{"formula": "a-Si3N4 with 4.3 NH2/nm² and 4.3 NH/nm²", "case": "etch step (*N)2(*NH)Si(NH2) + HF(g) + H2O(g) → (*N)2(*NH)SiF + H2O(g) + NH3(g) (HF replacing NH2, with H2O as the proton's relay), at the Si that starts bonded to N at 1.71, N at 1.71, N at 1.81 and N at 1.85 Å, whose 1.71 Å bond breaks, 1.16 nm² cell", "xc": "RPBE//r2SCAN+rVV10", "remark": "not checked against measurements; one patch of a glass that a learned potential made; one site of one small amorphous model; the surface is metastable, as it has a lower form", "ΔE_ads of the co-adsorbed reactant pair (negative if favorable) [eV]": -1.02}
{"formula": "α-cristobalite SiO2(101) with 4.9 single silanols per nm²", "case": "etch step (*O)3Si(OH) + HCl(g) + H2O(g) → (*O)3SiCl + H2O(g) + H2O(g) (HCl replacing OH, with H2O as the proton's relay), 1.63 nm² cell", "xc": "HSE06-D3(BJ)//r2SCAN+rVV10", "remark": "not checked against measurements; a proton is already shared or passed in the adsorbed state", "pre-reaction coadsorption energy of both molecules, negative when bound [eV]": -1.35}